Calculated properties

Si dangling bond (backed by two N and one O) with added F near the interface of Si4O5N2 on Si(001), distance from interface 1 into the amorphous Si$_4$O$_5$N$_2$: 4.1 Å by r2SCAN (remark: one site in one model; the site was built around H, so may be tight; a lower structure may be missing; not checked against measurements) -> binding energy (positive if bound) relative to interstitial F 4.7 Å into the amorphous Si4O5N2 (Fermi level at the VBM of Si) 2.09 eV, binding energy (positive if bound) relative to interstitial F 4.7 Å into the amorphous Si4O5N2 (Fermi level at mid-gap of Si) 1.71 eV, binding energy (positive if bound) relative to interstitial F 4.7 Å into the amorphous Si4O5N2 (Fermi level at the CBM of Si) 1.33 eV